Simulation summary

r2SCAN predicts that W2Mo (Fd-3m) has a formation energy of 0.47 eV per atom.
r2SCAN gives the (10-10) face of Ag2 Ga1 In1 O4 (P-3m1, trigonal) a surface energy of 0.67 J/m².